Formula	Space group	Functional	Remark	Result
monoclinic Sc2InTe2S2	C2/m, No. 12	DFT-HSE06	doubtful: it relaxed to a cell whose proportions differ from the given one's by over 8%	average DOS within approximately ±0.4 eV of the Fermi level 0.147 states/eV per atom; enthalpy of mixing ΔH_mix from the C2/m end members Sc3Te2S2 and In3Te2S2 1.907 meV atom⁻¹
trigonal Ti3Ta3Al2C4	P3m1, No. 156	DFT-HSE06	-	average DOS within approximately ±0.4 eV of the Fermi level 0.246 states/eV per atom
Zr2Ti2CN	Cmmm	OFR2	-	average DOS within approximately ±0.4 eV of the Fermi level 0.569 states/eV per atom; enthalpy of mixing ΔH_mix from the Cmmm end members Zr4CN and Ti4CN 5.549 meV atom⁻¹
orthorhombic CrNb2CN2	Immm, No. 71	DFT-PBEsol	-	average DOS within approximately ±0.4 eV of the Fermi level 0.473 states/eV per atom; G_VRH 162.9 GPa; Young's modulus (Voigt–Reuss–Hill average) 411.9 GPa; largest atomic spin magnetic moment 1.956 μ_B; Poisson's ratio νH in the Hill approximation 0.264; longitudinal sound velocity vl (polycrystalline) 8.157 km/s